Calculated properties

LaSbIn2O6 (space group P-3m1, no. 164), under an applied pressure of 3 GPa / DFT (PBEsol) / a-axis lattice constant 3.721 Å / lattice constant c 12.27 Å / ρ 6.617 g cm⁻³ / average nearest-neighbour interatomic distance 2.153 Å / shortest In–neighbor distance in the first coordination shell 2.083 Å / longest In–X distance (X = first-shell neighbor) 2.148 Å